{"compound": "Li₃LaAg₄", "space_group": "Im-3m", "method": "PW91", "remark": "doubtful: the cell and its end members may not have kept one structure", "energy of mixing from LiAg and LaAg in the Pm-3m structure [meV/atom]": 166.2}